| compound | symmetry | method | volume [Å³ per atom] |
|---|---|---|---|
| niobium nickel silicide NbNiSi | F-43m | LAK | 15.6 |